Calculated properties

Crystal & Symmetry & Theory & Result \\
\hline
ordered Mg$_{0.4}$Zn$_{0.6}$S$_{0.2}$Se$_{0.8}$ & R3m, No. 160 & MACE-MPA-0 (machine-learned potential) & elastic stiffness coefficient c$_{44}$ 18.24 GPa; polycrystalline Poisson's ratio ν (Hill average) 0.321; speed of sound (longitudinal, polycrystalline) 4.524 km s⁻¹; aggregate shear-wave velocity V$_S$ 2.324 km s⁻¹; θ$_D$ from elastic constants 267.3 K \\
MnNiS2O8 & P-3m1 & HSE12s & elastic stiffness coefficient c$_{44}$ 35.98 GPa; largest on-site spin moment 4.644 Bohr magnetons; polycrystalline Poisson's ratio ν (Hill average) 0.312; speed of sound (longitudinal, polycrystalline) 6.614 km s⁻¹; aggregate shear-wave velocity V$_S$ 3.456 km s⁻¹; θ$_D$ from elastic constants 510.3 K \\